Compound	Space group	Case	Method	Remark	Result
α-quartz SiO2	P3221	Zr on Si's site next to interstitial H, charge +1, C1 symmetry, local vibrational mode: the only one, mainly a stretch of O-H	r2SCAN	rough, as the stretch pulls hard on its neighbours	harmonic frequency 3295 cm-1; harmonic vibrational frequency of the deuterated defect (H → D) 2402 cm-1; ω_harm (¹⁶O→¹⁸O, one O at 0.99 Å from defect H) 3284 cm-1
bare W(110) versus methylated amorphous SiO2 (a model of SiOCH), with 2.8 Si-CH3 and 1.4 OH per nm²	-	initial uptake of tetrakis(dimethylamido)hafnium after the inhibitor trimethoxy(propyl)silane (100 Pa; a layer with a one-molecule gap in each cell wherever it stays), precursor at 10 Pa	transition-state theory on optB88-vdW//r2SCAN+rVV10 (no better than guessing on published processes)	r2SCAN+rVV10 missed its lab check on sticking probabilities; first steps on ideal surfaces, not a film's selectivity; one patch of a glass that a learned potential made; the slab may have a lower form; this approach missed its lab check on selectivity	log10 uptake rate on W(110) minus log10 uptake rate on SiOCH at 150 °C 0.0